ordered CdS0.5Se0.25Te0.25 (space group P3m1, trigonal), P3m1 site ordering, fraction of unlike pairs = 20% by Stillinger-Weber (force field) -> energy measured from that of the P3m1 ordering with an unlike-pair fraction of 40% 0.102 meV atom⁻¹